Calculated properties

Within dielectric-dependent r²SCAN hybrid on r²SCAN geometries, P substituting for As at the Ga core of the Lomer edge dislocation in gallium monoarsenide (GaAs) (No. 216) (Burgers vector 1/2⟨110⟩, line along ⟨110⟩, glide plane (001), core structure: 5/7 ring, one defect per 16.0 Å of line) (remark: the same calculation in r2SCAN missed its lab check in Si; the crystal between the cell's cores is strongly sheared) is found to have a dislocation binding energy of the defect with charge 0, positive if attractive of 0.21 eV. Substitutional V (Ag site) at the 1/2⟨110⟩ dislocation of edge character in metallic silver (Ag) (No. 225) (b = 1/2⟨110⟩, line direction ⟨112⟩, slip plane (111), defect spacing of 9.9 Å along the line) was studied in RPBE on PBEsol geometries (remark: the same calculation in r2SCAN missed its lab check; only the best place tried, as it's hardly bound or is repelled), where its E$_b$ to the dislocation, positive if attractive equals -0.03 eV.